Simulation summary

orthorhombic BaMn2O4 in Pbcm
functional: DFT-r2SCAN
net magnetization: 0.00 μB per atom

tetragonal LaPd40Sn8Y7 in I4/mmm
functional: DFT-r2SCAN
net magnetization: 0.00 μB per atom

triclinic C15Hf8N32Si in P1
functional: r2SCANh
net magnetization: 0.00 μB per atom

monoclinic CdCu2S3SiTe in Cm
functional: DFT-r2SCAN
net magnetization: 0.00 μB per atom